Calculated properties

At the PBE level, Tl2BiSbTe4 (C2/m) (-0.75% uniaxial strain along [100]) shows a longest distance from Sb to its first shell of neighbours of 3.116 Å and a mean transverse strain of 0.206 %. According to PBEsol, ordered AlAs0.5Sb0.5 (No. 31) (-4.5% axial strain in the [010] direction) has a longest distance from Sb to its first shell of neighbours of 2.631 Å and a mean transverse strain of 1.149 %. At the PBE+D3(BJ) level, Sb4SeTe5 (Cm) (at 2 GPa) shows a longest distance from Sb to its first shell of neighbours of 3.179 Å and a change in volume of -5.169 %. At the PBE level, Al2B2N3Sb (No. 38) (under an applied pressure of 4 GPa) shows a longest distance from Sb to its first shell of neighbours of 2.908 Å and a change in volume of -5.072 %. At the LDA level, AgSb2Au (No. 65) (under an applied pressure of 3 GPa) shows a longest distance from Sb to its first shell of neighbours of 3.161 Å and a change in volume of -3.304 %. At the PBE level, a sheet of ordered Sb2S1.5Se1.5 (in-plane εxx = εyy = +1%) (remark: doubtful) shows a longest distance from Sb to its first shell of neighbours of 3.192 Å. At the PBE+D3(BJ) level, antimony(III) selenide (Sb2Se3) (No. 62) (+0.75% equibiaxial strain in (100)) shows a longest distance from Sb to its first shell of neighbours of 3.135 Å and a strain normal to the (100) plane of -0.676 %. At the PBEsol level, MoSb2 (No. 58) (+1.6% equibiaxial strain in (001)) shows a longest distance from Sb to its first shell of neighbours of 3.016 Å and a strain normal to the (001) plane of -4.778 %. According to PBEsol, indium(III) antimonide (InSb) (No. 71) (-1.5% equibiaxial strain in (100)) has a longest distance from Sb to its first shell of neighbours of 3.211 Å and a strain normal to the (100) plane of 1.309 %. According to PBE+D3(BJ), BiSbSeTe2 (P21/m) (+2.4% biaxial strain in the (010) plane) has a longest distance from Sb to its first shell of neighbours of 3.308 Å and a strain normal to the (010) plane of -1.237 %. At the PBE level, TaSbO5 (No. 6) (+3.6% axial strain in the [010] direction) (remark: doubtful) shows a longest distance from Sb to its first shell of neighbours of 2.140 Å. According to PBE, InGaPSb (Pmm2) has a longest distance from Sb to its first shell of neighbours of 2.802 Å. At the PBE level, AlInAsSb (No. 25) (+0.75% equibiaxial strain in (100)) shows a longest distance from Sb to its first shell of neighbours of 2.823 Å and a strain normal to the (100) plane of -0.511 %. At the PBE level, NiCoSb6 (No. 12) (+1% equibiaxial strain in (001)) shows a longest distance from Sb to its first shell of neighbours of 2.597 Å and a strain normal to the (001) plane of -0.730 %. According to PBE, AlGa3Sb3As (No. 38) has a longest distance from Sb to its first shell of neighbours of 2.711 Å. According to PBEsol, diantimony trioxide (Sb2O3) (No. 56) (+3% equibiaxial strain in (001)) has a longest distance from Sb to its first shell of neighbours of 2.065 Å and a strain normal to the (001) plane of -0.307 %. According to LDA, CoOsSb4 (No. 10) (+1% equibiaxial strain in (001)) has a longest distance from Sb to its first shell of neighbours of 2.918 Å and a strain normal to the (001) plane of -0.429 %. According to PBE, AlGa4As4Sb (No. 44) has a longest distance from Sb to its first shell of neighbours of 2.630 Å. At the PBEsol level, silver antimony disulfide (AgSbS2) (No. 47) (+0.8% equibiaxial strain in (001)) shows a longest distance from Sb to its first shell of neighbours of 2.692 Å and a strain normal to the (001) plane of -0.591 %. At the PBEsol level, Al4PSb3 (Pmm2) shows a longest distance from Sb to its first shell of neighbours of 2.694 Å. According to PBEsol, PbAu2PSb (No. 38) has a longest distance from Sb to its first shell of neighbours of 2.569 Å. According to PBE+D3(BJ), Sb4As3I3 (No. 12) (+1% equibiaxial strain in (001)) has a longest distance from Sb to its first shell of neighbours of 3.625 Å and a strain normal to the (001) plane of -1.190 %. At the rev-vdW-DF2 level, GaBNSb (No. 25) (under an applied pressure of 3 GPa) shows a longest distance from Sb to its first shell of neighbours of 2.680 Å and a change in volume of -7.838 %. At the PBEsol level, Ni2InSb (Pmn21) (-1.5% uniaxial strain along [001]) shows a longest distance from Sb to its first shell of neighbours of 2.647 Å and a mean transverse strain of 0.520 %. At the PBEsol level, Sn3In5Au3Sb (No. 38) shows a longest distance from Sb to its first shell of neighbours of 3.141 Å. According to r2SCAN, AlGa6Sb7 (No. 44) has a longest distance from Sb to its first shell of neighbours of 2.675 Å. According to PBEsol, Sn2Ni3Sb2 (No. 12) (+2% equibiaxial strain in (100)) has a longest distance from Sb to its first shell of neighbours of 2.669 Å and a strain normal to the (100) plane of -1.998 %. At the PBEsol level, Ta2Nb2As4SbP3 (Cm) (-1% biaxial strain in the (010) plane) shows a longest distance from Sb to its first shell of neighbours of 2.807 Å and a strain normal to the (010) plane of 0.617 %. According to PBEsol, Zn3PSb (No. 25) (+1.2% equibiaxial strain in (001)) has a longest distance from Sb to its first shell of neighbours of 2.722 Å and a strain normal to the (001) plane of -1.147 %. According to PBE, B6AlSb7 (No. 8) (-2.4% axial strain in the [100] direction) has a longest distance from Sb to its first shell of neighbours of 2.594 Å and a mean transverse strain of 0.602 %. At the PBEsol level, BaSb2 (No. 11) (+2.4% axial strain in the [001] direction) shows a longest distance from Sb to its first shell of neighbours of 2.930 Å and a mean transverse strain of -0.695 %. According to PBEsol, orthorhombic zinc monoantimonide (under an applied pressure of 6 GPa) has a longest distance from Sb to its first shell of neighbours of 2.790 Å and a change in volume of -8.353 %.